formula	symmetry	system	theory	result
rhombohedral hafnium indium carbide	R3m, No. 160	-	r²SCAN-L	DOS within ~0.2 eV of E<sub>F</sub> 0.236 states/eV per atom; mean Fermi velocity ⟨v<sub>F</sub>⟩ 6.264 10⁵ m/s
hexagonal Au1 Ca2 Cu1 P2	P-6m2, No. 187	+1% (10-10) biaxial strain	DFT-PBEsol	lowest optical-branch frequency at the BZ center (negative for an imaginary mode) 69.74 cm⁻¹
tetragonal Ca1 S4 Sr3	P4/mmm, No. 123	-	RS-DDH	computed minimum vertical band gap 3.859 eV
GaB4As3Sb2	R3m	-	DFT-r2SCAN	DOS within ~0.2 eV of E<sub>F</sub> 0.169 states/eV per atom